Computed values

H–Si(100)(2×1) with one Si–H bond per dimer atom, band of the rock of CH3 bonded to O (4 modes per cell) at the reacting site after the step Si-H* + Si(nPr)(OMe)3 → Si-Si(nPr)(OMe)2* + MeOH, 1.2 nm² surface cell by r²SCAN+rVV10 (remark: the product may have lower forms) → harmonic frequency ω of the band's lowest-frequency mode 1165 1/cm, highest harmonic frequency in the band 1196 1/cm